First-principles data

With optB88-vdW, we obtain for Rb$_{2}$Li$_{2}$ZrS$_{4}$ [#1] (remark: doubtful: it includes the strain energy of another functional's geometry) an energy relative to the C222 order with 100% unlike pairs of 107.4 meV/atom.

With mBEEF, we obtain for Sn$_{3}$TiSSe$_{7}$ [#8] (remark: doubtful: it includes the strain energy of another functional's geometry) an energy of formation of -0.51 eV per atom.